DFT results

BaClSbSr in R3m, no. 160 was studied in PBEsol, where its elastic Debye temperature θD equals 161.7 K. Within PBEsol, AlNb in P-6m2, no. 187 is found to have an elastic Debye temperature θD of 398.3 K. Nb11Ru in Immm, no. 71 was studied in PBEsol, where its elastic Debye temperature θD equals 280.9 K. Ba3STe2 in P-3m1 was studied in r2SCAN, where its elastic Debye temperature θD equals 196.1 K.